Compound, Symmetry, Theory, Result
Li10Mn2O7, C2, PBE, formation energy -1.7 eV/atom
IrCuAl2, Cmme, r2SCAN, net magnetic moment μ 0.0 μ_B/atom
tetragonal CsKHgTe2, I-4m2, HSE06, calculated electronic band gap 0.6 eV
Rb2Cu4Se3, Fmmm, r2SCAN+rVV10, D_calc 4.46 g/cm³; energy relative to competing phases 225 meV per atom; cohesive energy (E_coh) 3.32 eV/atom; density of states at the Fermi level 0.01 per eV per atom